First-principles data

Q: What does the RPA on formation and cohesion (on PBEsol's orbitals) give for Zr2Pt in I4/mcm (remark: from hcp Zr)?
A: The formation energy in the random phase approximation is -0.78 eV per atom.

Q: What does the RPA on formation and cohesion (on PBEsol's orbitals) give for Y5ScO9 in Cm?
A: The formation energy in the random phase approximation is -3.83 eV per atom and the RPA cohesive energy is 6.85 eV per atom.

Task: estimate the the RPA on formation and cohesion (on PBE's orbitals) result for ScHS in P-6m2.
Answer: formation energy in the random phase approximation -1.53 eV per atom and RPA cohesive energy 4.43 eV per atom

Task: estimate the the RPA on formation and cohesion (on PBEsol's orbitals) result for double perovskite Ba2ScNbO6 in Fm-3m.
Answer: formation energy in the random phase approximation -3.37 eV per atom

Q: What does the RPA on formation and cohesion (on PBEsol's orbitals) give for YHg in Pm-3m?
A: The formation energy in the random phase approximation is -0.63 eV per atom and the RPA cohesive energy is 2.81 eV per atom.

Q: What does the RPA on formation and cohesion (on PBEsol's orbitals) give for Li5CoNi2Si4 in P-3m1 (remark: from ferromagnetic hcp Co)?
A: The formation energy in the random phase approximation is -0.35 eV per atom.

Task: estimate the the RPA on formation and cohesion (on PBE's orbitals) result for ScTiN2 in R-3m.
Answer: formation energy in the random phase approximation -1.90 eV per atom and RPA cohesive energy 6.32 eV per atom

Q: What does the RPA on formation and cohesion (on PBEsol's orbitals) give for Rh2TiAl in Fm-3m (remark: from hcp Ti)?
A: The formation energy in the random phase approximation is -0.99 eV per atom.

Task: estimate the the RPA on formation and cohesion (on PBEsol's orbitals) result for half-Heusler YAuSn (remark: from white Sn).
Answer: formation energy in the random phase approximation -0.95 eV per atom

Measurements on YAlO3 (Pnma) find a formation enthalpy of -1813.4 kJ/mol (perovskite, 298 K).
Task: estimate the the RPA on formation and cohesion (on PBEsol's orbitals) result for YAP (yttrium monoaluminate).
Answer: formation energy in the random phase approximation -3.65 eV per atom and RPA cohesive energy 6.53 eV per atom

Task: estimate the the RPA on formation and cohesion (on PBEsol's orbitals) result for ZrAu3 in Pmmn (remark: from hcp Zr).
Answer: formation energy in the random phase approximation -0.53 eV per atom

Task: estimate the the RPA on formation and cohesion (on PBEsol's orbitals) result for AgCuS4 in P2/m.
Answer: formation energy in the random phase approximation -0.06 eV per atom and RPA cohesive energy 2.84 eV per atom